Computed values

HSE06 on r²SCAN+rVV10 geometries gives zincblende ZnO with 33.3% Mn cation substitution (stress-free, one quasi-random Zn32Mn16O48 cell) (remark: not checked against measurements; an electronic state is unsure) an E_VBM − E_VBM(wurtzite), aligned at the anions of 0.01 eV and a shift of the conduction band minimum from its wurtzite-phase value, referenced to the anions of -0.12 eV. B3LYP-D4/C-PCM predicts that NH3-assisted water attack on BF2–OSi(OH)3 with B–O bond rupture in the aqueous phase (molecular model of borosilicate glass) (3 further explicit waters, etchant at 1 mol/L, associative path) (remark: this method missed its lab check; rough, as its top isn't a saddle) has a ΔG at 25 °C from the lower to the upper of the two points defining the ωB97M-V barrier of 81.6 kJ mol⁻¹. GGA-PBEsol predicts that Fe_5 cluster adsorbed on a freestanding MoS2 monolayer with a top-side S vacancy concentration of 1/16 (lowest form found, unreacted with the surface) (remark: the same calculation in r2SCAN+rVV10 missed its lab check; each separated part has a vacancy of its own) has a −E_form per atom of the adsorbed cluster, relative to isolated adatoms (positive = stable) of -0.02 eV. HSE06 on r²SCAN+rVV10 geometries gives Hf0.5Zr0.5O2 in the tetragonal P42/nmc phase with 6.25% strontium and 12.5% tantalum substitution on the cation sublattice (stress-free, one quasi-random Hf13Zr13Ta4Sr2O64 cell) (remark: the same calculation in r2SCAN+rVV10 missed its lab check; the tetragonal cell is distorted, and is tetragonal only on average) an energy relative to the polar orthorhombic Pca2_1 phase of 9.2 meV per formula unit. r²SCAN ΔSCF on r²SCAN+rVV10 geometries predicts that an O atom (bonded to H and C, and to Hf of the surface; donating an H bond to O) of intact adsorbed iPrOH on bare monoclinic HfO2(001) (coverage 0.95 per nm²) (remark: not checked against measurements; the surface is metastable, as it has a lower form; at best metastable, as a reacted form is lower; a bond of the surface opens) has an oxygen 1s core-level binding-energy shift relative to O bonded to H and C in gaseous iPrOH of 0.36 eV, an initial-state part of the O 1s shift (relative to O bonded to H and C in gaseous iPrOH) of 2.54 eV and a final-state (screening) part of the O 1s shift (relative to O bonded to H and C in gaseous iPrOH) of -2.18 eV. PBEsol on HSE06 geometries gives the P-Sc pair (P_Si–Sc_Si) in 4H-SiC (4H polytype, charge +1, spin 1/2, on the quasi-cubic site of Si and the quasi-cubic site of Si, about C1 symmetry, nucleus: Si with 4 C at 1.86 to 1.90 Å, 1.88 Å from the atom with the most spin) (remark: the isotropic part lacks core polarization) an A_iso(²⁹Si) of 14.5 MHz and an anisotropic part b of the silicon-29 hyperfine interaction (where A∥ = a + 2b) of -0.41 MHz. HSE06 ΔSCF on r²SCAN geometries predicts that a Zn atom (with a share of the trapped electrons; neighbours O at 1.93, 2.01 and 2.05 Å; nearest metal Ga at 2.50 Å; 2.74 Å from the defect) at interstitial H (charge -1; as a hydroxyl; nearest metals Zn at 2.4 Å, Zn at 2.4 Å, Zn at 2.6 Å, Zn at 2.7 Å and Zn at 3.2 Å) in amorphous ternary oxide containing gallium and zinc in a mole ratio of 1 to 1 (remark: not checked against measurements; a learned potential made the glass; metals trap two of the electrons; includes a lasting rearrangement of the glass; without the cell's charged background, about 0.2 eV higher per unit of positive charge) has a Zn 2p chemical shift in binding energy, referenced to the average of all Zn sites in the defect-free film of -0.48 eV. RPBE//rev-vdW-DF2 predicts that cyclo[CH2CH2CH2CHCH]* → cyclo[CH2CH2CHCHCH]* + H* on Ir(100) has a reaction barrier measured from the adsorbed reactant of 0.52 eV and an apparent activation energy relative to the gas-phase reactant of -0.01 eV.